crystal; symmetry; case; functional; remark; result
TaNiGa(10-10); P-62m; 21.7 Å thick film; r²SCAN; -; density of states within about 0.2 eV of the Fermi level 0.575 states/eV per atom
Ta₁₂Cr(10-11); R-3m; 13.8 Å thick film; r2SCAN+SOC; -; density of states within about 0.2 eV of the Fermi level 0.936 states/eV per atom
BaSr₂Au₆(10-10); P6/mmm; 14.2 Å thick film; r²SCAN; doubtful; density of states within about 0.2 eV of the Fermi level 0.257 states/eV per atom
HfTaV2S8; P2/m; sheet, 2 layers; rev-vdW-DF2; -; "density of states within about 0.2 eV of the Fermi level 0.516 states/eV per atom; spin polarisation near the Fermi level 45.48 %; largest spin moment on one atom 1.070 μB"